Simulation summary

Fe2CoPd (space group P4/mmm), -2.4% biaxial strain in the (001) plane by DFT-PBE (remark: doubtful) → E(ε) − E(0) 8.129 meV/atom
orthorhombic CrGaF₅ (space group Immm), +3% biaxial strain in the (010) plane by SevenNet-0 (machine-learned potential) → E(ε) − E(0) 17.26 meV/atom, mean in-plane stress σ_∥ (positive = tensile) 6.439 GPa
In2GaAlN4 (space group P3m1), +2.4% uniaxial strain along [0001], other dimensions held by PET-MAD-S 1.6+D3(BJ) (machine-learned potential) → E(ε) − E(0) 7.798 meV/atom, uniaxial stress σ (positive in tension) 7.824 GPa
trigonal CaMg₂Sb₂ (space group P3̄m1), +1.5% biaxial strain in the (0001) plane by DFT (LDA) → E(ε) − E(0) 3.933 meV/atom, mean in-plane stress σ_∥ (positive = tensile) 1.509 GPa
rhombohedral ScAlIn₂O₆ (space group R3), +2.4% biaxial strain in the (10-10) plane, other dimensions held by DFT-r2SCAN → E(ε) − E(0) 15.27 meV/atom, mean in-plane stress σ_∥ (positive = tensile) 9.092 GPa
monoclinic MgSnGe₂Sb₄ (space group Cm), -3% uniaxial strain along [010] by DFT-r2SCAN (remark: doubtful) → E(ε) − E(0) 8.368 meV/atom
HfTiN2 (space group C2/m), +2.4% biaxial strain in the (001) plane, other dimensions held by MACE-MPA-0 (machine-learned potential) → E(ε) − E(0) 22.52 meV/atom, mean in-plane stress σ_∥ (positive = tensile) 13.24 GPa
orthorhombic In₄P₃Sb (space group Amm2), +2.4% uniaxial strain along [010], other dimensions held by DFT-PBE → E(ε) − E(0) 4.641 meV/atom, uniaxial stress σ (positive in tension) 2.119 GPa
orthorhombic SnO (space group Pmn2₁), +1% uniaxial strain along [001], other dimensions held by PBEsol+D3(BJ) (remark: doubtful: it relaxed to a cell whose proportions differ from the given one's by over 8%) → E(ε) − E(0) 0.283 meV/atom, uniaxial stress σ (positive in tension) 0.503 GPa
tetragonal Fe₂Co₃Pt₃ (space group P4̄m2), +1.2% uniaxial strain along [001] by EAM (force field) → E(ε) − E(0) 0.417 meV/atom, uniaxial stress σ (positive in tension) 0.932 GPa
Sn4S5Se3 (space group P3m1), -3% biaxial strain in the (0001) plane by PBE+D3(BJ) → E(ε) − E(0) 20.49 meV/atom, mean in-plane stress σ_∥ (positive = tensile) -4.712 GPa
tetragonal AlAsS₂Se₂ (space group P4̄), -2% uniaxial strain along [110] by PET-OMat-S+D3(BJ) (machine-learned potential) → E(ε) − E(0) 0.263 meV/atom, uniaxial stress σ (positive in tension) -0.146 GPa
CoFe (space group Pmm2), -2% biaxial strain in the (001) plane by MACE-MPA-0 (machine-learned potential) → E(ε) − E(0) 12.01 meV/atom, mean in-plane stress σ_∥ (positive = tensile) -8.614 GPa
monoclinic Sc₃In₂AlN₆ (space group C2/m), +1.5% biaxial strain in the (001) plane by PET-OMat-S (machine-learned potential) → E(ε) − E(0) 6.238 meV/atom, mean in-plane stress σ_∥ (positive = tensile) 5.645 GPa
monoclinic TiNbMo₂ (space group C2/m), +1.5% shear strain between [001] and [010] by PET-OMat-S (machine-learned potential) → E(ε) − E(0) 0.619 meV/atom, shear stress σ_s 0.806 GPa
orthorhombic Li₆CoMnN₄ (space group I222), +0.75% biaxial strain in the (001) plane by PET-OMat-S (machine-learned potential) → E(ε) − E(0) 0.785 meV/atom, mean in-plane stress σ_∥ (positive = tensile) 1.857 GPa
tetragonal SrCaRu₂O₆ (space group I4̄2m), -1.5% biaxial strain in the (100) plane by MACE-MPA-0 (machine-learned potential) → E(ε) − E(0) 3.600 meV/atom, mean in-plane stress σ_∥ (positive = tensile) -3.194 GPa
monoclinic GaAl₅PSb₄As (space group Pm), -0.75% biaxial strain in the (100) plane by PET-OMat-S (machine-learned potential) → E(ε) − E(0) 1.067 meV/atom, mean in-plane stress σ_∥ (positive = tensile) -0.847 GPa
tetragonal Pb₂HfZrO₆ (space group I4mm), -1% biaxial strain in the (110) plane by PET-OMat-S (machine-learned potential) → E(ε) − E(0) 2.315 meV/atom, mean in-plane stress σ_∥ (positive = tensile) -2.599 GPa
tetragonal Ba₂ScTaO₆ (space group P4/mmm), -1.2% biaxial strain in the (001) plane by DFT-PBE → E(ε) − E(0) 4.749 meV/atom, mean in-plane stress σ_∥ (positive = tensile) -4.279 GPa
ZrSn₃S₈, two-dimensional crystal, +0.75% uniaxial strain in its plane, at right angles to a shortest lattice vector by MACE-MPA-0 (machine-learned potential) → E(ε) − E(0) 0.445 meV/atom, σ_2D (uniaxial, tensile positive) 0.473 N/m
orthorhombic Fe₃CoNi₈ (space group Pmmm), -2.25% biaxial strain in the (100) plane, other dimensions held by MACE-MPA-0 (machine-learned potential) → E(ε) − E(0) 17.55 meV/atom, mean in-plane stress σ_∥ (positive = tensile) -12.02 GPa
wurtzite InSb, +1.6% uniaxial strain along [1-100] by BLYP → E(ε) − E(0) 1.350 meV/atom, uniaxial stress σ (positive in tension) 0.723 GPa
trigonal CdZn₂S₃ (space group P3m1), +2.4% biaxial strain in the (0001) plane by DFT (LDA) → E(ε) − E(0) 9.622 meV/atom, mean in-plane stress σ_∥ (positive = tensile) 3.154 GPa